[DD-PBE0 on HSE06 geometries] wurtzite gallium nitride, palladium on the gallium site, charge 0, spin 3/2, about C3v symmetry, nucleus: Ga with 4 N at 1.93 to 1.95 Å, 3.2 Å from the atom with the most spin, mean of 3 alike (remark: the isotropic part lacks core polarization): isotropic hyperfine parameter a(⁶⁹Ga) = -6.81 MHz, axial hyperfine coupling constant b of ⁶⁹Ga (with A∥ = a + 2b) = 0.85 MHz